{"formula": "TiCrC₂", "sg": "R-3m, rhombohedral", "case": "-2.4% uniaxial strain along [0001]", "xc": "PBE", "V/N [A^3/atom]": 9}
{"formula": "InGaAlSb₃", "sg": "P3m1, trigonal", "xc": "PBE+D3(BJ)", "V/N [A^3/atom]": 31}
{"formula": "Ga₂Al₂SbAs₃", "sg": "P-4m2, tetragonal", "xc": "PBEsol", "V/N [A^3/atom]": 24}
{"formula": "YInGaP₃", "sg": "C2/m, monoclinic", "xc": "PBEsol", "V/N [A^3/atom]": 20}